{"formula": "Ga14O20S", "sg": "P-1, #2", "xc": "r2SCAN", "magnetization M [Bohr magnetons per atom]": 0.00}
{"formula": "Cu3Ag", "sg": "P4/nmm, #129", "xc": "r2SCAN", "magnetization M [Bohr magnetons per atom]": 0.00}
{"formula": "potassium tetrachlorostannate(II)", "sg": "Cc, #9", "xc": "r²SCAN+rVV10", "magnetization M [Bohr magnetons per atom]": 0.00}
{"formula": "AlSi2B4O5N4(OH)", "sg": "P-1, #2", "xc": "r2SCAN", "magnetization M [Bohr magnetons per atom]": 0.00}
{"formula": "AgCuZnSnTe4", "sg": "I-4, #82", "xc": "r²SCAN+rVV10", "magnetization M [Bohr magnetons per atom]": 0.00}
{"formula": "TlIn4Al5F30", "sg": "P-1, #2", "xc": "r²SCAN+rVV10", "magnetization M [Bohr magnetons per atom]": 0.00}
{"formula": "HgIn2TiS6", "sg": "I4_1/amd, #141", "xc": "r²SCAN+rVV10", "magnetization M [Bohr magnetons per atom]": 0.00}
{"formula": "Lu15IrO24", "sg": "C2, #5", "xc": "r2SCAN", "magnetization M [Bohr magnetons per atom]": 0.00}
{"formula": "Ba6Sc2Te3O18", "sg": "Immm, #71", "xc": "r2SCAN", "magnetization M [Bohr magnetons per atom]": 0.00}
{"formula": "chromatite (calcium chromate(VI))", "xc": "r²SCAN+rVV10", "magnetization M [Bohr magnetons per atom]": 0.00}
{"formula": "Rh2GaBi", "sg": "P4/nmm, #129", "xc": "r2SCAN", "magnetization M [Bohr magnetons per atom]": 0.00}
{"formula": "Hf2Au4ZnIn", "sg": "P4/mmm, #123", "xc": "r2SCAN", "magnetization M [Bohr magnetons per atom]": 0.00}
{"formula": "CaRhSn2", "sg": "Cmcm, #63", "xc": "r2SCAN", "magnetization M [Bohr magnetons per atom]": 0.00}
{"formula": "NaTaN2", "sg": "Fd-3m, #227", "xc": "r2SCAN", "magnetization M [Bohr magnetons per atom]": 0.00}
{"formula": "V2Fe3Co4Pd9", "sg": "P4/mmm, #123", "xc": "r2SCAN", "remark": "the magnetic order is undecided", "magnetization M [Bohr magnetons per atom]": 0.82}
{"formula": "Tl2OsO5", "sg": "Pnma", "xc": "r2SCAN", "magnetization M [Bohr magnetons per atom]": 0.00}